Calculated properties

At the BEEF-vdW level, Co5Ni4Ag3 in Cm shows a net magnetization of 0.88 μB per atom.